Simulation summary

Li2La2Si3 [Cmcm]
functional: time-dependent LDA
main peak of electron energy loss by TDDFT: 14.0 eV

MgRu4Si3 [P4/mmm]
functional: time-dependent r2SCAN
main peak of electron energy loss by TDDFT: 24.6 eV